Simulation summary

| compound | space group | system | method | remark | formation energy [eV] |
|---|---|---|---|---|---|
| rhombohedral MoZr2HfC4 | R3m, #160 | neutral hafnium on the zirconium site (site 1 of 2), 32-atom cell, from the pure elements | r2SCAN-L | doubtful: it includes the strain energy of another functional's geometry | -0.25 |
| tetragonal SnZn3Sr2Ge4 | P-4m2, #115 | neutral strontium on the zinc site (4-fold site), 30-atom cell, from the pure elements | LDA | doubtful: it includes the strain energy of another functional's geometry | -0.68 |
| Pb2Se5 | P1 | neutral Pb interstitial, 35-atom cell, Pb-rich | r2SCAN | - | -0.35 |
| rhombohedral AlRuBa2O6 | R-3m, #166 | neutral vacancy on the aluminum sublattice (site 2 of 2), 40-atom cell, from the pure elements | PBEsol | not the ground state | 6.92 |
| Sc7In | Fm-3m | neutral Sc vacancy (next to 12 Sc), 32-atom cell, Sc-rich | HSE06 | doubtful: it includes the strain energy of another functional's geometry | 2.38 |
| rhombohedral Au6PdBa2Si | R-3m, #166 | neutral palladium on the gold site, 30-atom cell, from the pure elements | WC | doubtful: it includes the strain energy of another functional's geometry | -0.17 |
| CoPt6Ni5 | P4/mmm | neutral Ni vacancy (site 3 of 3), 48-atom cell, from the pure elements | r2SCAN+rVV10 | doubtful: it includes the strain energy of another functional's geometry | 1.26 |
| rhombohedral Ta2WTi2C5 | R3m, #160 | neutral titanium on the tungsten site, 40-atom cell, from the pure elements | r2SCAN+rVV10+SOC | doubtful: it includes the strain energy of another functional's geometry | -3.00 |